Simulation summary

* YIn3AlN5 (R3m): SevenNet-0 (machine-learned potential) elastic constant C44 30.65 GPa, Poisson's ratio (Hill average) 0.338
* Pd3InSn2 (P-6m2): PET-OMat-S (machine-learned potential) elastic constant C44 31.18 GPa, Poisson's ratio (Hill average) 0.332, longitudinal speed of sound in a polycrystal 4.088 km/s, transverse speed of sound in a polycrystal 2.049 km/s, elastic Debye temperature 248.1 K
* CuGeAsSe (R3m): MACE-MPA-0 (machine-learned potential) elastic constant C44 19.75 GPa, Poisson's ratio (Hill average) 0.331, longitudinal speed of sound in a polycrystal 3.953 km/s, transverse speed of sound in a polycrystal 1.987 km/s, elastic Debye temperature 235.3 K
* CaIn (Pm-3m), on the lattice of CaLi: DFT (PBEsol) elastic constant C44 26.63 GPa, longitudinal speed of sound in a polycrystal 3.211 km/s, transverse speed of sound in a polycrystal 1.913 km/s, elastic Debye temperature 201.7 K
* Ca2Cu2ZnO2S2 (I4/mmm): MACE-MPA-0 (machine-learned potential) elastic constant C44 32.48 GPa, Poisson's ratio (Hill average) 0.279, longitudinal speed of sound in a polycrystal 5.495 km/s, transverse speed of sound in a polycrystal 3.041 km/s, elastic Debye temperature 410.7 K
* Mg3Lu4Al (P4/mmm): SevenNet-0 (machine-learned potential) elastic constant C44 20.62 GPa, Poisson's ratio (Hill average) 0.363, longitudinal speed of sound in a polycrystal 3.177 km/s, transverse speed of sound in a polycrystal 1.471 km/s, elastic Debye temperature 169.0 K
* CrAl5 (P-62m): SevenNet-0 (machine-learned potential) elastic constant C44 25.53 GPa, Poisson's ratio (Hill average) 0.360, longitudinal speed of sound in a polycrystal 6.083 km/s, transverse speed of sound in a polycrystal 2.841 km/s, elastic Debye temperature 385.9 K
* Al2Mo2AgCu3 (P4mm): PET-OMat-S (machine-learned potential) elastic constant C44 85.22 GPa, Poisson's ratio (Hill average) 0.339, longitudinal speed of sound in a polycrystal 5.305 km/s, transverse speed of sound in a polycrystal 2.619 km/s, elastic Debye temperature 361.3 K